DFT results

AgSn2Sb (R-3m)
functional: PET-OMat-S (machine-learned potential)
remark: without LO-TO splitting
highest-frequency Γ mode without LO–TO splitting: 107 cm^-1

FePTe (P21/c)
functional: LDA+U
computed lowest direct bandgap: 1.271 eV

YZn2Ga2 (I4/mmm), 4.5 GPa
functional: GGA-PBEsol
computed band gap: 0.0 eV

CdHg2Te3 (Cmc21)
functional: r²SCAN0
computed band gap: 1.4 eV